Computed values

Ga6 La1 Pd1 in P4/mmm, #123
functional: PBE+rVV10L
density of states within about 0.2 eV of the Fermi level: 0.325 states/eV per atom